Calculated properties

gas-phase dissociation CuCp(SMe2)⁺ → CuCp + Me2S⁺ by ωB97M-V//ωB97X-D3(BJ) (remark: not checked against measurements) → fragmentation energy at 0 K 3.26 eV
dissociation of Cr(CO)₅⁺ into Cr(CO)₄⁺ and CO in the gas phase by ωB97M-V//ωB97X-D3(BJ) (remark: not checked against measurements; far from the other functionals; a ground state's spin is unsure) → fragmentation energy at 0 K 0.34 eV
gas-phase dissociation CuCp(C2H4)⁺ → CuCp + C2H4⁺ by ωB97M-V//ωB97X-D3(BJ) (remark: not checked against measurements) → fragmentation energy at 0 K 4.54 eV
gas-phase dissociation V(NMe2)4⁺ → V(NMe2)3⁺ + NMe2 by ωB97M-V//ωB97X-D3(BJ) (remark: not checked against measurements) → fragmentation energy at 0 K 2.82 eV
gas-phase dissociation GaCl(NMe3)⁻ → Ga(NMe3) + Cl⁻ by ωB97M-V//ωB97X-D3(BJ) (remark: not checked against measurements; more diffuse functions might bind the anion more; the ion is at best metastable; a dipole-bound anion wouldn't show in this basis) → fragmentation energy at 0 K 1.16 eV
the gas-phase dissociation CHF3⁺ → CHF2⁺ + F by ωB97M-V//ωB97X-D3(BJ) (remark: not checked against measurements) → fragmentation energy at 0 K 0.58 eV
Cl atom loss from gas-phase Si(SiH₃)Cl₃⁻ to give Si(SiH₃)Cl₂⁻ by ωB97M-V//ωB97X-D3(BJ) (remark: not checked against measurements) → fragmentation energy at 0 K 2.68 eV
the gas-phase dissociation PtOBr2⁻ → PtOBr + Br⁻ by ωB97M-V//ωB97X-D3(BJ) (remark: not checked against measurements; a ground state's spin is unsure; spin-contaminated) → fragmentation energy at 0 K 2.28 eV
loss of H₂O⁺ from gaseous InH(OH₂)⁺ to leave neutral InH by ωB97M-V//ωB97X-D3(BJ) (remark: not checked against measurements) → fragmentation energy at 0 K 5.53 eV
gas-phase dissociation AlH(NMe2)2⁺ → Al(NMe2)2 + H⁺ by ωB97M-V//ωB97X-D3(BJ) (remark: not checked against measurements) → fragmentation energy at 0 K 9.54 eV
gas-phase dissociation FeCpH(CO)⁻ → FeCp(CO)⁻ + H by ωB97M-V//ωB97X-D3(BJ) (remark: not checked against measurements; spin-contaminated) → fragmentation energy at 0 K 2.73 eV
loss of NH₂⁺ from gaseous Bi(NH₂)₂⁺ to leave neutral Bi(NH₂) by ωB97M-V//ωB97X-D3(BJ) (remark: not checked against measurements) → fragmentation energy at 0 K 6.50 eV
OsO₃F₂⁻(g) → OsO₃F(g) + F⁻(g) by ωB97M-V//ωB97X-D3(BJ) (remark: not checked against measurements) → fragmentation energy at 0 K 3.70 eV
loss of neutral C₂H₄ from SnF₄(C₂H₄)⁻ to form SnF₄⁻ in the gas phase by ωB97M-V//ωB97X-D3(BJ) (remark: not checked against measurements) → fragmentation energy at 0 K 0.02 eV
CoCl₂Br⁻(g) → CoCl₂(g) + Br⁻(g) by ωB97M-V//ωB97X-D3(BJ) (remark: not checked against measurements) → fragmentation energy at 0 K 2.38 eV
the gas-phase dissociation NbF3Cl2⁻ → NbF2Cl2⁻ + F by ωB97M-V//ωB97X-D3(BJ) (remark: not checked against measurements; a ground state's spin is unsure) → fragmentation energy at 0 K 5.68 eV
gas-phase dissociation CF3COF⁻ → CF3 + FCO⁻ (much stretched), parent molecule: trifluoroacetyl fluoride by ωB97M-V//ωB97X-D3(BJ) (remark: not checked against measurements) → fragmentation energy at 0 K 2.03 eV
unimolecular decomposition of isolated Ir(NH₂)⁻ to NH₂⁻ and atomic Ir by ωB97M-V//ωB97X-D3(BJ) (remark: not checked against measurements) → fragmentation energy at 0 K 3.33 eV
Cl atom loss from gas-phase Si₃Cl₈⁻ to give SiCl₃SiClSiCl₃⁻, parent molecule: octachlorotrisilane by ωB97M-V//ωB97X-D3(BJ) (remark: not checked against measurements) → fragmentation energy at 0 K 2.53 eV
the gas-phase dissociation MoCp2Br⁺ → MoCp2 + Br⁺ by ωB97M-V//ωB97X-D3(BJ) (remark: not checked against measurements; a ground state's spin is unsure) → fragmentation energy at 0 K 8.26 eV
gas-phase dissociation Ga(acac)⁻ → Ga + acac⁻, acac: acetylacetonato by ωB97M-V//ωB97X-D3(BJ) (remark: not checked against measurements) → fragmentation energy at 0 K 1.75 eV
the gas-phase dissociation PdS⁺ → Pd + S⁺ by ωB97M-V//ωB97X-D3(BJ) (remark: not checked against measurements) → fragmentation energy at 0 K 4.28 eV
gas-phase dissociation SiH2(NMe3)⁺ → SiH(NMe3)⁺ + H by ωB97M-V//ωB97X-D3(BJ) (remark: not checked against measurements) → fragmentation energy at 0 K 2.51 eV
Cl atom loss from gas-phase RuCl₂(CO)⁻ to give RuCl(CO)⁻ by ωB97M-V//ωB97X-D3(BJ) (remark: not checked against measurements) → fragmentation energy at 0 K 4.13 eV
dissociation of gaseous GaFI⁺ into GaF and I⁺ by ωB97M-V//ωB97X-D3(BJ) (remark: not checked against measurements) → fragmentation energy at 0 K 2.80 eV
gas-phase dissociation SiH2(thf)⁺ → SiH2 + THF⁺, thf: tetrahydrofuran by ωB97M-V//ωB97X-D3(BJ) (remark: not checked against measurements) → fragmentation energy at 0 K 3.51 eV
gas-phase elimination of atomic oxygen from SO₂⁺ yielding SO⁺ by ωB97M-V//ωB97X-D3(BJ) (remark: not checked against measurements) → fragmentation energy at 0 K 3.44 eV
gas-phase dissociation V(NMe2)4⁺ → V(NMe2)3 + NMe2⁺ by ωB97M-V//ωB97X-D3(BJ) (remark: not checked against measurements; a ground state's spin is unsure; the ion is taken intact, though it has a lower isomer) → fragmentation energy at 0 K 5.59 eV
loss of SiH₃⁺ from gaseous Al(SiH₃)₃⁺ to leave neutral Al(SiH₃)₂ by ωB97M-V//ωB97X-D3(BJ) (remark: not checked against measurements) → fragmentation energy at 0 K 2.59 eV
gas-phase dissociation Mg(OH)(OEt)⁺ → Mg(OEt) + OH⁺ by ωB97M-V//ωB97X-D3(BJ) (remark: not checked against measurements) → fragmentation energy at 0 K 8.66 eV
gas-phase dissociation OsCp⁻ → Os⁻ + Cp by ωB97M-V//ωB97X-D3(BJ) (remark: not checked against measurements; a ground state's spin is unsure) → fragmentation energy at 0 K 3.03 eV
gas-phase dissociation CH2FCF3⁻ (much stretched) → CH2FCF2 + F⁻, parent molecule: 1,1,1,2-tetrafluoroethane by ωB97M-V//ωB97X-D3(BJ) (remark: not checked against measurements; the ion is at best metastable) → fragmentation energy at 0 K 1.48 eV